{"compound": "α-Al2O3", "space_group": "R-3c", "system": "Y on Al's site next to interstitial O, charge +2, spin 1, about C1 symmetry, nucleus: Al with 6 O at 1.80 to 2.04 Å, 3.19 Å from the atom with the most spin", "method": "r2SCAN on HSE06 geometries", "quadrupole coupling eQVzz/h of ²⁷Al [MHz]": -5.46, "net spin on the atom (in its Voronoi cell) [electrons]": 0.012}
{"compound": "amorphous HfO2 with 6.7 OH per nm²", "system": "Br atom (bonded to Si; accepting an H bond from O; one of 3 alike) of intact adsorbed SiBr4, coverage 0.84 per nm²", "method": "r2SCAN ΔSCF on r2SCAN+rVV10 geometries", "remark": "not checked against measurements; one small patch, and a learned potential made the glass; at best metastable, as a reacted form is lower", "core-level Br 3d5/2 binding-energy shift (relative to Br bonded to Si in gaseous SiBr4) [eV]": -3.54, "initial-state part of the Br 3d5/2 shift (relative to Br bonded to Si in gaseous SiBr4) [eV]": -2.29, "final-state (screening) part of the Br 3d5/2 shift (relative to Br bonded to Si in gaseous SiBr4) [eV]": -1.25}
{"compound": "amorphous In-Ga-Zn-O (In:Ga:Zn = 1:2:1)", "system": "In atom (with a share of the trapped electrons; neighbours O at 2.13, 2.16, 2.16 and 2.58 Å; nearest metal Zn at 2.59 Å; 2.55 Å from the defect) at an O vacancy holding one H (charge -1; as H on metal; the missing O was bonded to 1 In, 1 Ga and 1 Zn; nearest metals Ga at 1.8 Å, Zn at 2.1 Å, In at 2.6 Å, Zn at 3.0 Å and Ga at 3.2 Å)", "method": "HSE06 ΔSCF on r2SCAN geometries", "remark": "not checked against measurements; a learned potential made the glass; it may ionize in a larger cell; metals trap two of the electrons, and in HSE06 such forms are almost never as stable as charge +1; without the cell's charged background, about 0.2 eV higher per unit of positive charge", "core-level In 3d binding-energy shift (relative to its element's mean in the defect-free film) [eV]": -0.86}
{"compound": "amorphous In-Zn-O with In:Zn = 2:1", "system": "O atom (neighbours Zn at 1.97 Å (which has 4 O), Zn at 2.00 Å (4 O), In at 2.16 Å (6 O), In at 2.41 Å (5 O)), quenched, defect-free, sample ID 5, 1 eV broadening applied, energy calibrant: measured ZnO peak", "method": "r2SCAN with a full core hole", "remark": "not checked against measurements; a learned potential made the glass", "peak cross-section of the O K-edge absorption (1st of 3 peaks) [Mb]": 0.84, "peak cross-section of the O K-edge absorption (2nd of 3 peaks) [Mb]": 1.00, "peak cross-section of the O K-edge absorption (3rd of 3 peaks) [Mb]": 0.35}
{"compound": "gas-phase formation of Ta(NH2)2Br3 and HBr from Ta(NH2)Br4 and NH3 by protonolysis", "method": "ωB97X-D3(BJ)", "Ta-N distance (new bond in the first product) [Å]": 1.97, "Ta-N Mayer bond order (new bond in the first product)": 1.25, "Hirshfeld charge on the Ta in the first product [e]": 0.61, "H-Br distance (new bond in the second product) [Å]": 1.42, "H-Br Mayer bond order (new bond in the second product)": 0.99}
{"compound": "NbC", "space_group": "Fm-3m, no. 225", "system": "substitutional palladium impurity at the carbon site", "method": "RPBE on r2SCAN geometries", "remark": "not checked against measurements; the ideal crystal is unstable in this method", "solution energy (against bulk Pd and diamond) [eV]": 3.04}
{"compound": "In-site Fe with added H close to the a-HfO2/a-In2O3 interface", "system": "depth in a-In2O3 = 3.0 Å, relative to interface 1", "method": "r2SCAN", "remark": "one site in one model; not checked against measurements", "binding energy (positive if bound) relative to a free H atom (charge +1 before and after) [eV]": 4.18, "binding energy (positive if bound) relative to a free H atom (Fermi level at the CBM of amorphous In2O3) [eV]": 4.18}
{"compound": "Mo(N(CH3)2)4 adsorbed on Mo(321) pre-covered by 10.8 H atoms nm⁻²", "system": "supercell area of 1.67 nm²", "method": "optB88-vdW//rev-vdW-DF2", "remark": "the same calculation in rev-vdW-DF2 missed its lab check on clean surfaces; an adsorbed state may be short-lived", "change in adsorption energy from the clean surface (positive if weaker) [eV]": 1.46}
{"compound": "AlN", "system": "substitutional yttrium impurity at the aluminum site adjacent to a substitutional oxygen impurity at the nitrogen site, charge -1, atom: Al with 1 O at 1.76 Å and 3 N at 1.86 to 1.91 Å, 1.8 Å from the defect", "method": "PBEsol ΔSCF on r2SCAN geometries", "remark": "such values missed their lab check, which had only other elements", "core-level Al 2p binding-energy shift (relative to the perfect crystal) [eV]": -0.28}
{"compound": "Si(100)(2×1) with H–Si–Si–H dimers after replacement of H by Cl to a coverage of 1.7 × 10¹⁴ atoms/cm²", "system": "recoil ejection of SiCl from the surface, single trajectory, recoil energy 10.16 eV, whole SiCl group kicked along the outward surface normal, 3 Si–Si bonds to the surface, group's Si atom 1.95 Å below the topmost atom, 1.18 nm² cell, 0 K", "method": "r2SCAN molecular dynamics", "magnetic moment within the SiCl's atomic spheres (at 9.44 fs) [μB]": 0.00, "magnetic moment within the SiCl's atomic spheres (at 19.55 fs) [μB]": 0.00, "magnetic moment within the SiCl's atomic spheres (at 32.52 fs) [μB]": 0.00, "magnetic moment within the SiCl's atomic spheres (at 47.51 fs) [μB]": 0.00, "magnetic moment within the SiCl's atomic spheres (at 65.11 fs) [μB]": 0.00, "magnetic moment within the SiCl's atomic spheres (at 87.11 fs) [μB]": 0.00}
{"compound": "gas-phase protolysis TiCp(OH)Cl2 + H2O → TiCp(OH)2Cl + HCl", "method": "ωB97X-D3(BJ)", "reaction entropy at 298 K and 1 bar [J/(mol K)]": -3.7, "zero-point contribution to the reaction enthalpy [kJ/mol]": -7.7}
{"compound": "α-cristobalite SiO2(101) slab bearing 4.9 single silanols (≡Si-OH) per square nanometer of surface", "system": "band of the antisymmetric C-H stretch of CH2 bonded to C and Zn (one mode per cell) at the reacting site after the step O-SiMe3* + ZnEt2 → O-ZnEt* + SiMe3Et (earlier: SiMe3(NMe2) binds at O-H and loses NMe2 as HNMe2), 1.6 nm² surface cell", "method": "rev-vdW-DF2", "remark": "not checked against measurements; the product may have lower forms", "infrared intensity (per cell, field normal to the surface) [km/mol]": 1.2}
{"compound": "amorphous In-Ga-O with In:Ga = 3:1", "system": "O atom (bonded to 2 In and 2 Ga at 1.88 to 2.38 Å), sample 5, generated by quenching, no defect introduced", "method": "HSE06 on r2SCAN geometries", "remark": "such values missed their lab check; a learned potential made the glass", "quadrupole coupling C_Q of ¹⁷O [MHz]": 2.96}
{"compound": "aqueous Si-Ge scission with HF2⁻ as the etching species (Si(OH)3-Ge(SiH3)3 cluster for SiGe)", "system": "associative attack at 1 molar etchant, with 3 more water molecules included explicitly", "method": "PBE0-D3(BJ)/SMD//B3LYP-D4", "remark": "this method missed its lab check; in ωB97M-V/SMD it lies below a neighboring minimum, so is no barrier from that side", "Gibbs energy of the second transition state relative to the separated reactants (Si-Ge breaks, 25 °C) [kJ/mol]": 24.6}
{"compound": "HfZrO4", "space_group": "Pc", "system": "Y on Zr's site next to interstitial H, polar orthorhombic phase, Hf and Zr in alternate (001) planes, charge +1, spin 1/2, about C1 symmetry, nucleus: Y with 8 O at 2.14 to 3.02 Å and 1 H at 2.74 Å, part of the defect, 2.4 Å from the atom with the most spin", "method": "r2SCAN on HSE06 geometries", "remark": "a lower, rearranged state exists; the isotropic part lacks core polarization", "isotropic ⁸⁹Y hyperfine coupling a [MHz]": 1.11, "axial ⁸⁹Y hyperfine coupling b (A∥ = a + 2b) [MHz]": -0.56}
{"compound": "amorphous InGaZnO4", "system": "Ga atom (bonded to 4 O; 3.67 Å from the defect) at interstitial H (charge +1; as a hydroxyl; nearest metals In at 2.5 Å, Zn at 2.5 Å, Zn at 2.5 Å, Ga at 2.8 Å and Zn at 3.1 Å)", "method": "LAK on r2SCAN geometries", "remark": "such values missed their lab check; a learned potential made the glass", "quadrupole coupling C_Q of ⁷¹Ga [MHz]": 26.4}